First-principles data

optB88-vdW//rev-vdW-DF2 gives Ir(MeCp)(chd) adsorbed on Ir(111) precovered with 3.7 NH per nm² (1.61 nm² cell, chd: 1,3-cyclohexadiene) (remark: the same calculation in rev-vdW-DF2 missed its lab check on clean surfaces; the search may have missed a lower arrangement of the layer; it binds differently on the clean surface) a ΔE$_{ads}$ relative to the clean surface (positive = weaker adsorption) of 0.13 eV.
r²SCAN+rVV10//rev-vdW-DF2 predicts that adsorbed HF on Ru(0001) with preadsorbed F at 9.8 atoms/nm² (periodic surface cell of 1.02 square nanometres) (remark: the same calculation in rev-vdW-DF2 missed its lab check on clean surfaces; an adsorbed state may be short-lived; it binds differently on the clean surface) has a ΔE$_{ads}$ relative to the clean surface (positive = weaker adsorption) of -0.59 eV.